DFT results

monoclinic AlB5Sb5As (space group Pm, monoclinic) was studied in DFT-r2SCAN, where its electron effective mass equals 0.32 electron masses.
Within DFT-r2SCAN, monoclinic Sr6Te5Se (space group C2/m, monoclinic) (remark: doubtful) is found to have an electron effective mass of 0.37 electron masses.
Within TASK, SrCaZnS3 (space group C2/c) is found to have an electron effective mass of 0.45 electron masses.
tetragonal Sb3O4I (space group P4/mmm, tetragonal) was studied in OFR2, where its electron effective mass equals 0.21 electron masses.